Computed values

1. bare Ru(0001), reaction Ru(tmm)(CO)3 → Ru(tmm)(CO)2* + CO* (Ru(tmm)(CO)3 = tricarbonyl(trimethylenemethane)ruthenium) at a full inhibitor layer of N,N-dimethylaniline (bound by PhNMe2 → C8H10N* + ½ H2; 1.9 per nm²), less one molecule per cell,, 1.57 nm² cell: r²SCAN+rVV10 Bader charge of the reacting C atom at the transition state 0.73 e